Simulation summary

Q: What does rev-vdW-DF2 give for Hf(MeCp) adsorbed on Si-terminated HfSi(210) (axes b < c < a) (remark: this method missed its lab check)?
A: The formation energy, ΔE_form, using solid Hf, CH4 gas and H2 gas as references is 4.82 eV.

Q: What does RPBE on rescaled r2SCAN geometries give for a free-standing 3.1 nm thick (0001) film of Al3Ir (P63/mmc, hexagonal) (24 atomic planes, both surfaces truncated at the Al plane 1.32 Å above the next Al/Ir plane)?
A: The g(EF), electronic density of states per atom at the Fermi level is 0.259 states/(eV atom).

Q: What does rev-vdW-DF2 on r2SCAN+rVV10 geometries give for the reaction Zn-O + H2 → Zn-H + H-O of one molecule with one Zn-O bond in Zn2SiO4 glass (for cleavage of one typical Zn–O bond of length 2.07 Å, Zn center bound to 5 O, departing O bound to 1 Si and 3 Zn, angles at O of 96°, 117° and 121° to the bond) (remark: the same calculation in r2SCAN+rVV10 missed its lab check on reaction energies; a learned potential made the glass; other bonds change too; the search is unsure in glasses with a metal; reducing the cations instead may be far more favourable)?
A: The energy change on reaction, starting from the free gas and the gas-free glass (negative when favoured) is 1.57 eV.

Task: estimate the ωB97X-D3(BJ) result for the TaF5 + BBr3 → TaBrF4 + BBr2F ligand-exchange transition state in the gas phase (singlet reaction channel).
Answer: bond-forming B···F distance 2.05 angstrom and BO_Mayer(B–F) of the forming bond 0.24

Q: What does r2SCAN+rVV10//rev-vdW-DF2 give for the decomposition of adsorbed Mo(HBr)NBr3 to adsorbed MoNBr3 and HBr over the Mo/N-terminated (001) surface of β-Mo2N (remark: this method puts whole depositions too far uphill)?
A: The ΔrE for separately adsorbed species is -0.16 eV.

Q: What does r2SCAN+rVV10 give for the reaction O-AlMeCl* + OH → O-AlCl(CH2)* + H2O (hydrogen abstraction by a radical; following O-H* + AlMe2Cl → O-AlMeCl* + CH4; the grafted Al is bonded to one O and one OH of the surface) on α-cristobalite SiO2(101) with 4.9 single silanols per nm² (1.63 nm² cell)?
A: The change in outward dipole moment per cell from the pre-reaction to the post-reaction surface (any gaseous product removed) is 0.00 e Å.

Task: estimate the PBEsol on HSE06 geometries result for S on N's site next to a vacancy of B in BN (F-43m) (charge -1, spin 1/2, about C3v symmetry, nucleus: N with 3 B at 1.49 to 1.51 Å, 2.35 Å from the atom with the most spin, mean of 3 alike).
Answer: a_iso(¹⁴N) 18.8 MHz, ¹⁴N anisotropic hyperfine constant b (A∥ = a + 2b) 7.95 MHz, e²Qq/h (¹⁴N) -1.92 MHz and N↑ − N↓ in the atom's Voronoi cell 0.149 electrons

Task: estimate the ωB97M-V//ωB97X-D3(BJ) result for the gas-phase abstraction Cu(P(CH3)3)Cp + CH3 → Cu(P(CH2)(CH3)2)Cp + CH4 (remark: this method missed its lab check on activation energies).
Answer: Δ‡H at 298 K (doublet PES, referenced to separated reactants) 49.1 kJ mol⁻¹

Q: What does r2SCAN on HSE06 geometries give for La on Hf's site in HfSiO4 (I41/amd) (charge +1, spin 1, about C1 symmetry, nucleus: O with 1 Si at 1.60 Å, 1 Hf at 2.12 Å and 1 La at 2.44 Å, 2.42 Å from the atom with the most spin) (remark: the defect's images may have set the spin's place)?
A: The e²qQ/h for ¹⁷O is 3.48 MHz and the N↑ − N↓ in the atom's Voronoi cell is 0.100 electrons.

Task: estimate the r2SCAN result for a Zn atom (neighbours O at 1.91, 1.94, 1.98 and 2.00 Å; nearest metal Zn at 2.87 Å; 5.08 Å from the defect) at an O vacancy with one H 2.0 Å away (charge 0; as H on metal; the missing O was bonded to 4 Zn; the metals nearest to the vacant site are Zn at 1.9 Å, Zn at 1.9 Å, Zn at 2.3 Å, Zn at 2.4 Å and Zn at 3.4 Å) in amorphous ternary oxide containing indium and zinc in a mole ratio of 1 to 5 (remark: a learned potential made the glass; it may ionize in a larger cell; this form is never the stable one in HSE06).
Answer: s-channel spin population in the atom's projector augmented-wave sphere 0.005 electrons, p spin population ρp inside the atom's PAW sphere 0.005 electrons and on-site d spin population (PAW sphere) 0.003 electrons

Task: estimate the HSE06 result for a substitutional Ta impurity at the Hf site complexed with a substitutional In impurity at the Hf site (Ta_Hf–In_Hf) in monoclinic hafnium oxide (P21/c, monoclinic) (charge -1, spin 1/2, about C1 symmetry, nucleus: Hf with 7 O at 2.05 to 2.25 Å, 3.43 Å from the atom with the most spin) (remark: hardly checked against measurements for such a metal; the isotropic part lacks core polarization).
Answer: ¹⁷⁷Hf principal hyperfine coupling constant (smallest in magnitude) 6.99 MHz, intermediate-magnitude principal value of the ¹⁷⁷Hf hyperfine tensor 7.19 MHz and ¹⁷⁷Hf A-tensor eigenvalue of largest magnitude 7.85 MHz

Q: What does HSE06 give for a regular Zr-O bond near the interface of amorphous ZrO2 on amorphous Al2O3 (1.3 Å into the amorphous ZrO2 from interface 1, total charge 0, reaction: Zr-O + H2 → Zr-H + H-O) (remark: one path at one site in one model; an end point may not be fully relaxed; more than one step, with one saddle converged; not checked against measurements)?
A: The ΔETS vs. neutral site + H2(g) is 1.60 eV.

Task: estimate the r2SCAN result for a substitutional Nb impurity at the Zr site complexed with a substitutional Ge impurity at the Zr site (Nb_Zr–Ge_Zr) in monoclinic zirconia (P21/c, monoclinic) (charge state +1) (remark: such values missed their lab check).
Answer: oxygen 1s initial-state core-level shift (CLS) in binding energy with respect to the pristine crystal, for the one atom with the lower value among 2 inequivalent types 3.0 Å from the center of the defect 0.36 eV, initial-state ΔEB(O 1s) w.r.t. perfect crystal (one atom at r = 3.0 Å from defect center, higher-valued of 2 site types at this r) 0.52 eV, O 1s EB(defective) − EB(pristine) in the initial-state picture for an atom 3.1 Å from the defect centre 0.35 eV, O 1s EB(defective) − EB(pristine) in the initial-state picture for an atom 3.2 Å from the defect centre 0.28 eV, oxygen 1s initial-state core-level shift (CLS) in binding energy with respect to the pristine crystal, for the one atom with the lower value among 2 inequivalent types 3.8 Å from the center of the defect 0.13 eV and initial-state ΔEB(O 1s) w.r.t. perfect crystal (one atom at r = 3.8 Å from defect center, higher-valued of 2 site types at this r) 0.42 eV

Task: estimate the r2SCAN result for a substitutional P impurity at the Si site complexed with a substitutional Cl impurity at the C site (P_Si–Cl_C) in 4H-silicon carbide (4H polytype, charge 0, Cs symmetry, local vibrational mode: the 2nd highest of 3, mostly of atoms other than the defect's P, in a phonon gap) (remark: its lab check passed, but had no case like this).
Answer: harmonic wavenumber ν̃ 670 cm^-1 and harmonic frequency with ¹³C replacing one ¹²C atom 1.81 Å from the defect's P 652 cm^-1

Q: What does r2SCAN give for an O atom (bonded to 1 In and 2 Ga; 3.85 Å from the defect) at interstitial H (charge +1; as a hydroxyl; nearest metals Zn at 2.4 Å, In at 2.7 Å, In at 2.7 Å, In at 2.8 Å and Zn at 2.9 Å) in non-crystalline In–Ga–Zn oxide with [In]:[Ga]:[Zn] = 2:1:2 (remark: not checked against measurements; a learned potential made the glass; without the cell's charged background, about 0.2 eV higher per unit of positive charge; with the core hole its sign may differ)?
A: The O 1s XPS binding energy shift (initial-state approximation) referenced to the mean of all O sites in the defect-free film is 0.06 eV and the O 1s BE shift (initial state only, same atom, defective minus pristine) is -0.06 eV.

Q: What does r2SCAN-D4/SMD//B3LYP-D4 give for the aqueous reaction SiH2(NH2)2 + H2O → SiH(OH)(NH2)2 + H2 (undissociated molecules at 1 mol/L in pure water, no explicit solvent) (remark: checked against only a few measurements)?
A: The Gibbs free energy change for the reaction at 25 °C is -94.9 kJ mol⁻¹.